First-principles data

formula & case & theory & remark & result \\
\hline
amorphous Ga2O3 & O atom (bonded to 3 Ga at 1.84 to 1.97 Å), defect-free, quenched sample 2 & r2SCAN with semicore states & such values missed their lab check; a learned potential made the glass; the sign means little, as η is near 1 & nuclear quadrupole coupling constant C_Q of ¹⁷O 3.70 MHz \\
amorphous InGaZnO_x (In/Ga/Zn molar ratio 1/3/2) & O atom (bonded to 2 Ga and 1 Zn; 2.90 Å from the defect) at interstitial H (charge -1; as a hydroxyl; nearest metals Ga at 2.4 Å, Zn at 2.6 Å, In at 3.0 Å, Ga at 3.1 Å and Zn at 3.3 Å) & r²SCAN & such values missed their lab check; a learned potential made the glass; metals trap two of the electrons, and in HSE06 such forms are almost never as stable as charge +1; includes a lasting rearrangement of the glass & nuclear quadrupole coupling constant C_Q of ¹⁷O 5.15 MHz; asymmetry parameter η of the electric field gradient tensor 0.83 \\
amorphous InGaZnO4 (cooled at 270 K/ps) & O atom (bonded to 1 In and 2 Ga; 2.81 Å from the defect) at interstitial H (charge -1; as a hydroxyl; nearest metals Ga at 2.2 Å, In at 2.6 Å, In at 2.6 Å, Zn at 2.9 Å and In at 3.4 Å) & HSE06 on r2SCAN geometries & such values missed their lab check; a learned potential made the glass; it may ionize in a larger cell; metals trap two of the electrons, and in HSE06 such forms are almost never as stable as charge +1 & nuclear quadrupole coupling constant C_Q of ¹⁷O 6.34 MHz \\
amorphous InGaZnO_x (In/Ga/Zn molar ratio 4/2/3) & O atom (bonded to 1 In, 1 Ga and 2 Zn; 3.92 Å from the defect) at an O vacancy (charge +2; the missing O was bonded to 1 Ga and 2 Zn; nearest metals Zn at 2.0 Å, Ga at 2.1 Å, Zn at 2.3 Å, In at 3.5 Å and Ga at 3.6 Å) & r²SCAN & such values missed their lab check; a learned potential made the glass & nuclear quadrupole coupling constant C_Q of ¹⁷O -2.63 MHz; asymmetry parameter η of the electric field gradient tensor 0.28 \\
indium zinc oxide (amorphous, 1 In per 1 Zn) & O atom (bonded to 3 In and 1 Zn; 3.80 Å from the defect) at interstitial H (charge +1; as a hydroxyl; nearest metals Zn at 2.4 Å, Zn at 2.6 Å, In at 2.6 Å, In at 2.8 Å and In at 3.0 Å) & r²SCAN & such values missed their lab check; a learned potential made the glass & nuclear quadrupole coupling constant C_Q of ¹⁷O -1.50 MHz; asymmetry parameter η of the electric field gradient tensor 0.59 \\
amorphous InGaZnO_x (In/Ga/Zn molar ratio 2/2/1) & O atom (bonded to 1 In and 2 Ga; 3.50 Å from the defect) at interstitial H (charge -1; as a hydroxyl; nearest metals Zn at 2.4 Å, Zn at 2.5 Å, In at 2.8 Å, In at 2.9 Å and In at 2.9 Å) & r²SCAN & such values missed their lab check; a learned potential made the glass; metals trap two of the electrons, and in HSE06 such forms are almost never as stable as charge +1; includes a lasting rearrangement of the glass & nuclear quadrupole coupling constant C_Q of ¹⁷O 4.65 MHz; asymmetry parameter η of the electric field gradient tensor 0.45 \\
amorphous In-Ga oxide (In:Ga = 1:2) & O atom (bonded to 2 In and 2 Ga; 3.04 Å from the defect) at interstitial H (charge +1; as a hydroxyl; nearest metals Ga at 2.3 Å, In at 2.5 Å, Ga at 2.7 Å, Ga at 2.8 Å and In at 3.1 Å) & HSE06 on r2SCAN geometries & such values missed their lab check; a learned potential made the glass; the sign means little, as η is near 1 & nuclear quadrupole coupling constant C_Q of ¹⁷O 1.36 MHz \\
amorphous In-Ga-Zn oxide (In:Ga:Zn = 10:1:1) & O atom (bonded to 4 In at 2.10 to 2.41 Å), defect-free, quenched sample 1 & r²SCAN & such values missed their lab check; a learned potential made the glass & nuclear quadrupole coupling constant C_Q of ¹⁷O 2.57 MHz; asymmetry parameter η of the electric field gradient tensor 0.45 \\
amorphous In-Zn oxide (In:Zn = 1:5) & O atom (bonded to 1 In and 3 Zn at 1.91 to 2.16 Å), defect-free, quenched sample 2 & r2SCAN with semicore states & such values missed their lab check; a learned potential made the glass & nuclear quadrupole coupling constant C_Q of ¹⁷O -1.63 MHz \\
amorphous InGaZnO_x (In/Ga/Zn molar ratio 3/1/2) & O atom (bonded to 1 In and 3 Zn at 1.98 to 2.20 Å), quenched structure 3, no defects & LAK on r2SCAN geometries & such values missed their lab check; a learned potential made the glass & nuclear quadrupole coupling constant C_Q of ¹⁷O -3.07 MHz \\
gallium zinc oxide (amorphous, 1 Ga per 2 Zn) & O atom (bonded to 1 Ga and 3 Zn; 3.56 Å from the defect) at interstitial H (charge +1; as a hydroxyl; nearest metals Zn at 2.5 Å, Zn at 2.7 Å, Zn at 2.8 Å, Ga at 2.8 Å and Ga at 3.1 Å) & HSE06 on r2SCAN geometries & such values missed their lab check; a learned potential made the glass; includes a lasting rearrangement of the glass & nuclear quadrupole coupling constant C_Q of ¹⁷O 2.21 MHz \\
amorphous InGaZnO_x (In/Ga/Zn molar ratio 2/1/1) & O atom (bonded to 1 In, 1 Ga and 1 Zn; 3.76 Å from the defect) at interstitial H (charge -1; as a hydroxyl; nearest metals Ga at 2.4 Å, Zn at 2.5 Å, In at 2.6 Å, Zn at 2.7 Å and Ga at 3.1 Å) & HSE06 on r2SCAN geometries & such values missed their lab check; a learned potential made the glass; metals trap two of the electrons, and in HSE06 such forms are almost never as stable as charge +1; includes a lasting rearrangement of the glass & nuclear quadrupole coupling constant C_Q of ¹⁷O 4.91 MHz \\
amorphous InGaZnO_x (In/Ga/Zn molar ratio 4/1/1) & O atom (bonded to 4 In at 2.14 to 2.47 Å), quenched structure 1, no defects & LAK on r2SCAN geometries & such values missed their lab check; a learned potential made the glass & nuclear quadrupole coupling constant C_Q of ¹⁷O 2.08 MHz \\
am-In$_{2}$O$_{3}$ & O atom (bonded to 4 In; 3.13 Å from the defect) (the higher in coupling of 2 such) at an O vacancy holding two H (charge 0; as two H on metals; the missing O was bonded to 4 In; nearest metals In at 1.8 Å, In at 2.4 Å, In at 2.5 Å, In at 3.1 Å and In at 3.7 Å) & LAK on r2SCAN geometries & such values missed their lab check; a learned potential made the glass & nuclear quadrupole coupling constant C_Q of ¹⁷O 1.84 MHz \\
amorphous In-Ga oxide (In:Ga = 2:1) & O atom (bonded to 4 In; 2.94 Å from the defect) at an O vacancy holding two H (charge +2; as one H on metal and a hydroxyl; the missing O was bonded to 4 In; nearest metals In at 2.1 Å, In at 2.2 Å, In at 2.3 Å, In at 2.6 Å and In at 3.6 Å) & HSE06 on r2SCAN geometries & such values missed their lab check; a learned potential made the glass; the sign means little, as η is near 1 & nuclear quadrupole coupling constant C_Q of ¹⁷O -1.83 MHz \\
amorphous InGaZnO_x (In/Ga/Zn molar ratio 2/1/2) & O atom (bonded to 2 In and 1 Zn at 2.00 to 2.09 Å), quenched structure 3, no defects & LAK on r2SCAN geometries & such values missed their lab check; a learned potential made the glass & nuclear quadrupole coupling constant C_Q of ¹⁷O 4.30 MHz \\
gallium zinc oxide (amorphous, 1 Ga per 1 Zn) & O atom (bonded to 1 Ga and 3 Zn at 1.87 to 2.09 Å), quenched structure 1, no defects & LAK on r2SCAN geometries & such values missed their lab check; a learned potential made the glass & nuclear quadrupole coupling constant C_Q of ¹⁷O -3.50 MHz \\
amorphous InGaZnO_x (In/Ga/Zn molar ratio 1/1/4) & O atom (bonded to 1 Ga and 2 Zn; 2.92 Å from the defect) at interstitial H (charge -1; as H on metal; nearest metals Zn at 1.7 Å, In at 1.8 Å, Zn at 2.6 Å, Ga at 3.2 Å and Zn at 3.2 Å) & r²SCAN & such values missed their lab check; a learned potential made the glass; usually not the lowest form at this charge & nuclear quadrupole coupling constant C_Q of ¹⁷O 5.20 MHz; asymmetry parameter η of the electric field gradient tensor 0.65 \\
amorphous InGaZnO_x (In/Ga/Zn molar ratio 1/2/1) & O atom (neighbours Zn at 1.98 Å (which has 5 O), Ga at 2.01 Å (5 O), In at 2.18 Å (5 O), In at 2.25 Å (5 O); 2.79 Å from the defect) at an O vacancy (charge +2; the missing O was bonded to 3 In; nearest metals In at 2.3 Å, In at 2.5 Å, In at 2.7 Å, Ga at 3.3 Å and Ga at 3.9 Å) & r²SCAN & such values missed their lab check; a learned potential made the glass & nuclear quadrupole coupling constant C_Q of ¹⁷O -1.73 MHz; asymmetry parameter η of the electric field gradient tensor 0.81 \\
indium gallium oxide (amorphous, 1 In per 1 Ga) & O atom (bonded to 2 In and 1 Ga; 2.73 Å from the defect) at interstitial H (charge -1; as H on metal; nearest metals In at 1.8 Å, Ga at 2.1 Å, In at 2.3 Å, Ga at 3.3 Å and In at 3.4 Å) & LAK on r2SCAN geometries & such values missed their lab check; a learned potential made the glass; usually not the lowest form at this charge & nuclear quadrupole coupling constant C_Q of ¹⁷O 5.01 MHz \\